With AMSET without the carriers' screening of phonons (r2SCAN's bands fitted to HSE06's, with spin-orbit coupling), we obtain for Te2Se3Br (P-1, No. 2) a hole mobility at 600 K (AMSET) of 4 cm²/(V s), a peak thermoelectric power factor (PF) for holes calculated with AMSET at 600 K of 4.4 μW/(cm K²), a S (AMSET, p = 10¹⁹ cm⁻³, T = 600 K) of 463 μV/K, a figure of merit zT at 600 K and optimal hole doping, using an assumed value of κ_l of 0.24, a second-best-axis μ_p at 600 K computed with AMSET of 3 cm²/(V s) and a 1/τ_POP (holes, pure crystal, 600 K) of 439.8 per ps.
Calculations on Cs4P2Se9 (C2/c) with AMSET without the carriers' screening of phonons (r2SCAN's bands fitted to HSE06's, with spin-orbit coupling) yield a hole mobility at 600 K (AMSET) of 0.0 cm²/(V s), a peak thermoelectric power factor (PF) for holes calculated with AMSET at 600 K of 0.2 μW/(cm K²), a S (AMSET, p = 10¹⁹ cm⁻³, T = 600 K) of 564 μV/K, a figure of merit zT at 600 K and optimal hole doping, using an assumed value of κ_l of 0.01, a second-best-axis μ_p at 600 K computed with AMSET of 0.0 cm²/(V s) and a 1/τ_POP (holes, pure crystal, 600 K) of 1334.3 per ps.
With AMSET without the carriers' screening of phonons (r2SCAN's bands fitted to HSE06's, with spin-orbit coupling), we obtain for InAl4Sb5 (Imm2, No. 44) a hole mobility at 600 K (AMSET) of 133 cm²/(V s), a peak thermoelectric power factor (PF) for holes calculated with AMSET at 600 K of 28.6 μW/(cm K²), a S (AMSET, p = 10¹⁹ cm⁻³, T = 600 K) of 339 μV/K, a figure of merit zT at 600 K and optimal hole doping, using an assumed value of κ_l of 0.96, a second-best-axis μ_p at 600 K computed with AMSET of 122 cm²/(V s) and a 1/τ_POP (holes, pure crystal, 600 K) of 27.6 per ps.
Calculations on Ca4Ag2O7 (P2_1/c, No. 14) (temperature: 600, carriers: holes, doping: 19) with AMSET, without screening, in r2SCAN+U with spin-orbit coupling yield a hole mobility at 600 K (AMSET) of 4 cm²/(V s), a S (AMSET, p = 10¹⁹ cm⁻³, T = 600 K) of 421 μV/K and a peak thermoelectric power factor (PF) for holes calculated with AMSET at 600 K of 2.9 μW/(cm K²).
With AMSET without the carriers' screening of phonons (r2SCAN's bands fitted to HSE06's, with spin-orbit coupling), we obtain for Ge2SeS2 (Cc, No. 9) a hole mobility at 600 K (AMSET) of 5 cm²/(V s), a peak thermoelectric power factor (PF) for holes calculated with AMSET at 600 K of 6.7 μW/(cm K²), a S (AMSET, p = 10¹⁹ cm⁻³, T = 600 K) of 463 μV/K, a figure of merit zT at 600 K and optimal hole doping, using an assumed value of κ_l of 0.29, a second-best-axis μ_p at 600 K computed with AMSET of 3 cm²/(V s) and a 1/τ_POP (holes, pure crystal, 600 K) of 267.8 per ps.
With AMSET without the carriers' screening of phonons (r2SCAN's bands fitted to HSE06's, with spin-orbit coupling), we obtain for SnSi2S6 (C2/c, No. 15) a hole mobility at 600 K (AMSET) of 2 cm²/(V s), a peak thermoelectric power factor (PF) for holes calculated with AMSET at 600 K of 2.8 μW/(cm K²), a S (AMSET, p = 10¹⁹ cm⁻³, T = 600 K) of 495 μV/K, a figure of merit zT at 600 K and optimal hole doping, using an assumed value of κ_l of 0.16, a second-best-axis μ_p at 600 K computed with AMSET of 2 cm²/(V s) and a 1/τ_POP (holes, pure crystal, 600 K) of 382.8 per ps.
Calculations on Mg3TeSe2 (Cmc21) (temperature: 600, bands: hse06, carriers: holes, doping: 19) with AMSET without the carriers' screening of phonons (r2SCAN's bands fitted to HSE06's, with spin-orbit coupling) yield a hole mobility at 600 K (AMSET) of 2 cm²/(V s), a second-best-axis μ_p at 600 K computed with AMSET of 1 cm²/(V s), a polar optical phonon (POP) fraction of intrinsic hole scattering at 600 K of 88 %, a 1/τ_POP (holes, pure crystal, 600 K) of 319.8 per ps, an AMSET carrier mobility at a p-type doping level of 10¹⁹ cm⁻³ and T = 600 K of 2 cm²/(V s) and an electrical conductivity σ computed with AMSET for 10¹⁹ cm⁻³ hole doping at 600 K of 3 S/cm.
With AMSET without the carriers' screening of phonons (r2SCAN's bands fitted to HSE06's, with spin-orbit coupling), we obtain for CaCd2S3 (Imm2, No. 44) a hole mobility at 600 K (AMSET) of 2 cm²/(V s), a peak thermoelectric power factor (PF) for holes calculated with AMSET at 600 K of 6.1 μW/(cm K²), a S (AMSET, p = 10¹⁹ cm⁻³, T = 600 K) of 534 μV/K, a figure of merit zT at 600 K and optimal hole doping, using an assumed value of κ_l of 0.30, a second-best-axis μ_p at 600 K computed with AMSET of 1 cm²/(V s) and a 1/τ_POP (holes, pure crystal, 600 K) of 394.8 per ps.
With AMSET without the carriers' screening of phonons (r2SCAN's bands fitted to HSE06's, with spin-orbit coupling), we obtain for AgMg2GaS4 (I-42m, No. 121) a hole mobility at 600 K (AMSET) of 1 cm²/(V s), a peak thermoelectric power factor (PF) for holes calculated with AMSET at 600 K of 5.0 μW/(cm K²), a S (AMSET, p = 10¹⁹ cm⁻³, T = 600 K) of 608 μV/K, a figure of merit zT at 600 K and optimal hole doping, using an assumed value of κ_l of 0.27, a second-best-axis μ_p at 600 K computed with AMSET of 1 cm²/(V s) and a 1/τ_POP (holes, pure crystal, 600 K) of 470.9 per ps.
Calculations on AgZn2GaS4 (I-4, No. 82) (temperature: 600, bands: hse06, carriers: holes, doping: 19) with AMSET without the carriers' screening of phonons (r2SCAN's bands fitted to HSE06's, with spin-orbit coupling) yield a hole mobility at 600 K (AMSET) of 10 cm²/(V s), a second-best-axis μ_p at 600 K computed with AMSET of 11 cm²/(V s), a polar optical phonon (POP) fraction of intrinsic hole scattering at 600 K of 95 %, a 1/τ_POP (holes, pure crystal, 600 K) of 182.7 per ps, an AMSET carrier mobility at a p-type doping level of 10¹⁹ cm⁻³ and T = 600 K of 8 cm²/(V s) and an electrical conductivity σ computed with AMSET for 10¹⁹ cm⁻³ hole doping at 600 K of 12 S/cm.
Calculations on Cd3Te2S (P3m1, No. 156) with AMSET without the carriers' screening of phonons (r2SCAN's bands fitted to HSE06's, with spin-orbit coupling) yield a hole mobility at 600 K (AMSET) of 31 cm²/(V s), a peak thermoelectric power factor (PF) for holes calculated with AMSET at 600 K of 4.6 μW/(cm K²), a S (AMSET, p = 10¹⁹ cm⁻³, T = 600 K) of 290 μV/K, a figure of merit zT at 600 K and optimal hole doping, using an assumed value of κ_l of 0.24, a second-best-axis μ_p at 600 K computed with AMSET of 46 cm²/(V s) and a 1/τ_POP (holes, pure crystal, 600 K) of 128.5 per ps.
Calculations on Ca3SbN (Pm-3m) with AMSET without the carriers' screening of phonons (r2SCAN's bands fitted to HSE06's, with spin-orbit coupling) yield a hole mobility at 600 K (AMSET) of 51 cm²/(V s), a peak thermoelectric power factor (PF) for holes calculated with AMSET at 600 K of 5.7 μW/(cm K²), a S (AMSET, p = 10¹⁹ cm⁻³, T = 600 K) of 249 μV/K, a figure of merit zT at 600 K and optimal hole doping, using an assumed value of κ_l of 0.27, a second-best-axis μ_p at 600 K computed with AMSET of 51 cm²/(V s) and a 1/τ_POP (holes, pure crystal, 600 K) of 117.9 per ps.
Calculations on Cd4SiSe6 (Cc, No. 9) with AMSET without the carriers' screening of phonons (r2SCAN's bands fitted to HSE06's, with spin-orbit coupling) yield a hole mobility at 600 K (AMSET) of 4 cm²/(V s), a peak thermoelectric power factor (PF) for holes calculated with AMSET at 600 K of 6.1 μW/(cm K²), a S (AMSET, p = 10¹⁹ cm⁻³, T = 600 K) of 459 μV/K, a figure of merit zT at 600 K and optimal hole doping, using an assumed value of κ_l of 0.28, a second-best-axis μ_p at 600 K computed with AMSET of 4 cm²/(V s) and a 1/τ_POP (holes, pure crystal, 600 K) of 325.1 per ps.
Calculations on Mg2TeSe (R3m, No. 160) with AMSET without the carriers' screening of phonons (r2SCAN's bands fitted to HSE06's, with spin-orbit coupling) yield a hole mobility at 600 K (AMSET) of 12 cm²/(V s), a peak thermoelectric power factor (PF) for holes calculated with AMSET at 600 K of 4.3 μW/(cm K²), a S (AMSET, p = 10¹⁹ cm⁻³, T = 600 K) of 368 μV/K, a figure of merit zT at 600 K and optimal hole doping, using an assumed value of κ_l of 0.23, a second-best-axis μ_p at 600 K computed with AMSET of 17 cm²/(V s) and a 1/τ_POP (holes, pure crystal, 600 K) of 195.3 per ps.
With AMSET without the carriers' screening of phonons (r2SCAN's bands fitted to HSE06's, with spin-orbit coupling), we obtain for Ag2HgSnTeS3 (P1, No. 1) (temperature: 600, bands: hse06, carriers: holes, doping: 19) a hole mobility at 600 K (AMSET) of 6 cm²/(V s), a second-best-axis μ_p at 600 K computed with AMSET of 6 cm²/(V s), a polar optical phonon (POP) fraction of intrinsic hole scattering at 600 K of 91 %, a 1/τ_POP (holes, pure crystal, 600 K) of 222.9 per ps, an AMSET carrier mobility at a p-type doping level of 10¹⁹ cm⁻³ and T = 600 K of 6 cm²/(V s) and an electrical conductivity σ computed with AMSET for 10¹⁹ cm⁻³ hole doping at 600 K of 9 S/cm.
Calculations on Tl2GeS3 (P-1, No. 2) (temperature: 600, carriers: holes, doping: 19) with AMSET, without screening, in r2SCAN with spin-orbit coupling yield a hole mobility at 600 K (AMSET) of 2 cm²/(V s), a S (AMSET, p = 10¹⁹ cm⁻³, T = 600 K) of 488 μV/K and a peak thermoelectric power factor (PF) for holes calculated with AMSET at 600 K of 4.2 μW/(cm K²).
With AMSET without the carriers' screening of phonons (r2SCAN's bands fitted to HSE06's, with spin-orbit coupling), we obtain for Sb4Te3S3 (R3m, No. 160) a hole mobility at 600 K (AMSET) of 21 cm²/(V s), a peak thermoelectric power factor (PF) for holes calculated with AMSET at 600 K of 6.7 μW/(cm K²), a S (AMSET, p = 10¹⁹ cm⁻³, T = 600 K) of 260 μV/K, a figure of merit zT at 600 K and optimal hole doping, using an assumed value of κ_l of 0.34, a second-best-axis μ_p at 600 K computed with AMSET of 29 cm²/(V s) and a 1/τ_POP (holes, pure crystal, 600 K) of 125.2 per ps.
With AMSET without the carriers' screening of phonons (r2SCAN's bands fitted to HSE06's, with spin-orbit coupling), we obtain for Ga2SiS (I-42d, No. 122) a hole mobility at 600 K (AMSET) of 22 cm²/(V s), a peak thermoelectric power factor (PF) for holes calculated with AMSET at 600 K of 51.6 μW/(cm K²), a S (AMSET, p = 10¹⁹ cm⁻³, T = 600 K) of 534 μV/K, a figure of merit zT at 600 K and optimal hole doping, using an assumed value of κ_l of 1.56, a second-best-axis μ_p at 600 K computed with AMSET of 23 cm²/(V s) and a 1/τ_POP (holes, pure crystal, 600 K) of 87.6 per ps.
With AMSET without the carriers' screening of phonons (r2SCAN's bands fitted to HSE06's, with spin-orbit coupling), we obtain for Ba3In2P4 (C2/c, No. 15) a hole mobility at 600 K (AMSET) of 12 cm²/(V s), a peak thermoelectric power factor (PF) for holes calculated with AMSET at 600 K of 3.5 μW/(cm K²), a S (AMSET, p = 10¹⁹ cm⁻³, T = 600 K) of 328 μV/K, a figure of merit zT at 600 K and optimal hole doping, using an assumed value of κ_l of 0.18, a second-best-axis μ_p at 600 K computed with AMSET of 7 cm²/(V s) and a 1/τ_POP (holes, pure crystal, 600 K) of 217.3 per ps.
Calculations on CdP4 (P2_1/c, No. 14) with AMSET without the carriers' screening of phonons (r2SCAN's bands fitted to HSE06's, with spin-orbit coupling) yield a hole mobility at 600 K (AMSET) of 40 cm²/(V s), a peak thermoelectric power factor (PF) for holes calculated with AMSET at 600 K of 21.1 μW/(cm K²), a S (AMSET, p = 10¹⁹ cm⁻³, T = 600 K) of 281 μV/K, a figure of merit zT at 600 K and optimal hole doping, using an assumed value of κ_l of 0.43, a second-best-axis μ_p at 600 K computed with AMSET of 29 cm²/(V s) and a 1/τ_POP (holes, pure crystal, 600 K) of 136.5 per ps.
With AMSET without the carriers' screening of phonons (r2SCAN's bands fitted to HSE06's, with spin-orbit coupling), we obtain for CaIn2P2 (P63/mmc) (temperature: 600, bands: hse06, carriers: holes, doping: 19) a hole mobility at 600 K (AMSET) of 86 cm²/(V s), a second-best-axis μ_p at 600 K computed with AMSET of 30 cm²/(V s), a polar optical phonon (POP) fraction of intrinsic hole scattering at 600 K of 96 %, a 1/τ_POP (holes, pure crystal, 600 K) of 78.2 per ps, an AMSET carrier mobility at a p-type doping level of 10¹⁹ cm⁻³ and T = 600 K of 69 cm²/(V s) and an electrical conductivity σ computed with AMSET for 10¹⁹ cm⁻³ hole doping at 600 K of 110 S/cm.
Calculations on half-Heusler ScNiSb with AMSET without the carriers' screening of phonons (r2SCAN's bands fitted to HSE06's, with spin-orbit coupling) yield a hole mobility at 600 K (AMSET) of 150 cm²/(V s), a peak thermoelectric power factor (PF) for holes calculated with AMSET at 600 K of 59.0 μW/(cm K²), a S (AMSET, p = 10¹⁹ cm⁻³, T = 600 K) of 320 μV/K, a figure of merit zT at 600 K and optimal hole doping, using an assumed value of κ_l of 1.32, a second-best-axis μ_p at 600 K computed with AMSET of 150 cm²/(V s) and a 1/τ_POP (holes, pure crystal, 600 K) of 27.3 per ps.
Calculations on Zn2SnGeP4 (I-4, No. 82) with AMSET without the carriers' screening of phonons (r2SCAN's bands fitted to HSE06's, with spin-orbit coupling) yield a hole mobility at 600 K (AMSET) of 88 cm²/(V s), a peak thermoelectric power factor (PF) for holes calculated with AMSET at 600 K of 56.7 μW/(cm K²), a S (AMSET, p = 10¹⁹ cm⁻³, T = 600 K) of 430 μV/K, a figure of merit zT at 600 K and optimal hole doping, using an assumed value of κ_l of 1.38, a second-best-axis μ_p at 600 K computed with AMSET of 85 cm²/(V s) and a 1/τ_POP (holes, pure crystal, 600 K) of 35.4 per ps.
Calculations on chalcopyrite CuAlS2 (I-42d, No. 122) with AMSET without the carriers' screening of phonons (r2SCAN's bands fitted to HSE06's, with spin-orbit coupling) yield a hole mobility at 600 K (AMSET) of 9 cm²/(V s), a peak thermoelectric power factor (PF) for holes calculated with AMSET at 600 K of 16.6 μW/(cm K²), a S (AMSET, p = 10¹⁹ cm⁻³, T = 600 K) of 495 μV/K, a figure of merit zT at 600 K and optimal hole doping, using an assumed value of κ_l of 0.56, a second-best-axis μ_p at 600 K computed with AMSET of 8 cm²/(V s) and a 1/τ_POP (holes, pure crystal, 600 K) of 129.5 per ps.
Calculations on Cu2ZnSiSe2S2 (P1, No. 1) (temperature: 600, bands: hse06, carriers: holes, doping: 19) with AMSET without the carriers' screening of phonons (r2SCAN's bands fitted to HSE06's, with spin-orbit coupling) yield a hole mobility at 600 K (AMSET) of 14 cm²/(V s), a second-best-axis μ_p at 600 K computed with AMSET of 12 cm²/(V s), a polar optical phonon (POP) fraction of intrinsic hole scattering at 600 K of 96 %, a 1/τ_POP (holes, pure crystal, 600 K) of 116.5 per ps, an AMSET carrier mobility at a p-type doping level of 10¹⁹ cm⁻³ and T = 600 K of 10 cm²/(V s) and an electrical conductivity σ computed with AMSET for 10¹⁹ cm⁻³ hole doping at 600 K of 16 S/cm.
With AMSET without the carriers' screening of phonons (r2SCAN's bands fitted to HSE06's, with spin-orbit coupling), we obtain for Rb2Sn2S3 (I2_13, No. 199) a hole mobility at 600 K (AMSET) of 18 cm²/(V s), a peak thermoelectric power factor (PF) for holes calculated with AMSET at 600 K of 2.6 μW/(cm K²), a S (AMSET, p = 10¹⁹ cm⁻³, T = 600 K) of 275 μV/K, a figure of merit zT at 600 K and optimal hole doping, using an assumed value of κ_l of 0.14, a second-best-axis μ_p at 600 K computed with AMSET of 18 cm²/(V s) and a 1/τ_POP (holes, pure crystal, 600 K) of 169.9 per ps.
Calculations on stannite Cu2ZnSiS4 with AMSET without the carriers' screening of phonons (r2SCAN's bands fitted to HSE06's, with spin-orbit coupling) yield a hole mobility at 600 K (AMSET) of 12 cm²/(V s), a peak thermoelectric power factor (PF) for holes calculated with AMSET at 600 K of 17.1 μW/(cm K²), a S (AMSET, p = 10¹⁹ cm⁻³, T = 600 K) of 470 μV/K, a figure of merit zT at 600 K and optimal hole doping, using an assumed value of κ_l of 0.57, a second-best-axis μ_p at 600 K computed with AMSET of 12 cm²/(V s) and a 1/τ_POP (holes, pure crystal, 600 K) of 133.9 per ps.
With AMSET without the carriers' screening of phonons (r2SCAN's bands fitted to HSE06's, with spin-orbit coupling), we obtain for GaCl2 (Pnna) a hole mobility at 600 K (AMSET) of 0.0 cm²/(V s), a peak thermoelectric power factor (PF) for holes calculated with AMSET at 600 K of 0.4 μW/(cm K²), a S (AMSET, p = 10¹⁹ cm⁻³, T = 600 K) of 541 μV/K, a figure of merit zT at 600 K and optimal hole doping, using an assumed value of κ_l of 0.02, a second-best-axis μ_p at 600 K computed with AMSET of 0.0 cm²/(V s) and a 1/τ_POP (holes, pure crystal, 600 K) of 2553.4 per ps.
Calculations on Zn4Se3S (P-43m, No. 215) (temperature: 600, bands: hse06, carriers: holes, doping: 19) with AMSET without the carriers' screening of phonons (r2SCAN's bands fitted to HSE06's, with spin-orbit coupling) yield a hole mobility at 600 K (AMSET) of 15 cm²/(V s), a second-best-axis μ_p at 600 K computed with AMSET of 15 cm²/(V s), a polar optical phonon (POP) fraction of intrinsic hole scattering at 600 K of 95 %, a 1/τ_POP (holes, pure crystal, 600 K) of 148.0 per ps, an AMSET carrier mobility at a p-type doping level of 10¹⁹ cm⁻³ and T = 600 K of 13 cm²/(V s) and an electrical conductivity σ computed with AMSET for 10¹⁹ cm⁻³ hole doping at 600 K of 20 S/cm.
With AMSET without the carriers' screening of phonons (r2SCAN's bands fitted to HSE06's, with spin-orbit coupling), we obtain for ZnCN2 (I-42d, No. 122) a hole mobility at 600 K (AMSET) of 2 cm²/(V s), a peak thermoelectric power factor (PF) for holes calculated with AMSET at 600 K of 5.9 μW/(cm K²), a S (AMSET, p = 10¹⁹ cm⁻³, T = 600 K) of 561 μV/K, a figure of merit zT at 600 K and optimal hole doping, using an assumed value of κ_l of 0.30, a second-best-axis μ_p at 600 K computed with AMSET of 1 cm²/(V s) and a 1/τ_POP (holes, pure crystal, 600 K) of 454.3 per ps.
With AMSET without the carriers' screening of phonons (r2SCAN's bands fitted to HSE06's, with spin-orbit coupling), we obtain for Pb2SeS (R-3m, No. 166) a hole mobility at 600 K (AMSET) of 117 cm²/(V s), a peak thermoelectric power factor (PF) for holes calculated with AMSET at 600 K of 10.6 μW/(cm K²), a S (AMSET, p = 10¹⁹ cm⁻³, T = 600 K) of 223 μV/K, a figure of merit zT at 600 K and optimal hole doping, using an assumed value of κ_l of 0.43, a second-best-axis μ_p at 600 K computed with AMSET of 121 cm²/(V s) and a 1/τ_POP (holes, pure crystal, 600 K) of 107.0 per ps.
Calculations on NaInO2 (R-3m) with AMSET without the carriers' screening of phonons (r2SCAN's bands fitted to HSE06's, with spin-orbit coupling) yield a hole mobility at 600 K (AMSET) of 1 cm²/(V s), a peak thermoelectric power factor (PF) for holes calculated with AMSET at 600 K of 8.1 μW/(cm K²), a S (AMSET, p = 10¹⁹ cm⁻³, T = 600 K) of 663 μV/K, a figure of merit zT at 600 K and optimal hole doping, using an assumed value of κ_l of 0.45, a second-best-axis μ_p at 600 K computed with AMSET of 1 cm²/(V s) and a 1/τ_POP (holes, pure crystal, 600 K) of 643.2 per ps.